DFT results

We ran GFN1-xTB (tight binding) on Ga6NP4As in P3m1 and found that its lowest optical phonon at the zone centre (negative if imaginary) is 37.38 cm⁻¹.
When the Ta-Cu-In compound Ta2Cu2In in I4/mmm is calculated with PBEsol, the lowest optical phonon at the zone centre (negative if imaginary) is 75.34 cm⁻¹.
When Sn5Ge4Si3 in P3m1 is calculated with PBEsol, the lowest optical phonon at the zone centre (negative if imaginary) is 26.60 cm⁻¹.
When the Ta-W-Cu compound Ta2WCu in Fm-3m is calculated with r2SCAN, the lowest optical phonon at the zone centre (negative if imaginary) is 135.5 cm⁻¹.
When yttrium gallium hydride (YGaH6) in R-3m (-1% biaxial strain in the (0001) plane) is calculated with HSE06, the lowest optical phonon at the zone centre (negative if imaginary) is -455.9 cm⁻¹.
When Hg3Zn3Se4Te2 in Cm (at 1.5 GPa) is calculated with PBEsol, the lowest optical phonon at the zone centre (negative if imaginary) is 16.20 cm⁻¹.
We ran r2SCAN on gallium aluminum phosphide (Ga2AlP3) in P3m1 (on the lattice of Ga2AlAs3) and found that its lowest optical phonon at the zone centre (negative if imaginary) is 53.70 cm⁻¹.
When the Ca-Sc-Cu-Ga compound CaScCu2Ga2 in P-3m1 is calculated with HSE06, the lowest optical phonon at the zone centre (negative if imaginary) is 94.33 cm⁻¹.